{"formula": "PdZn2Al", "sg": "P63/mmc", "xc": "r2SCAN meta-GGA", "colour CIELAB (L*)": 75, "colour CIELAB (a*)": 6, "colour CIELAB (b*)": -8, "colour CIELAB (C*)": 10}
{"formula": "lanthanum pentaphosphide (LaP5)", "sg": "No. 11", "xc": "r2SCAN meta-GGA", "field gradient Vzz (La) [×10²¹ V/m²]": 9.34, "field gradient's asymmetry (La)": 0.16, "quadrupole coupling size (La) [MHz]": 46.5, "highest NQR line (La) [MHz]": 9.95}
{"formula": "B2 C2 Er1", "sg": "No. 127", "xc": "r2SCAN meta-GGA", "mean interband ε2 from 800 to 2500 nm": 8.2}
{"formula": "Y3Ni2Zn", "sg": "P4/mmm", "xc": "r2SCAN meta-GGA", "electrons per atom (filled shells, Y 4d)": 2.3, "band centre from the Fermi level (filled shells, Y 4d) [eV]": -2.00, "electrons per atom (filled shells, Ni 3d)": 8.9, "band centre from the Fermi level (filled shells, Ni 3d) [eV]": -1.80, "electrons per atom (filled shells, Zn 3d)": 9.9, "band centre from the Fermi level (filled shells, Zn 3d) [eV]": -7.32}